{"formula": "ordered K0.5Na0.5CN", "sg": "Pmc2_1", "xc": "PBEsol", "remark": "doubtful: the cell and its end members may not have kept one structure", "KCN–NaCN mixing energy (Pnma endmembers as reference) [meV per atom]": 5.318}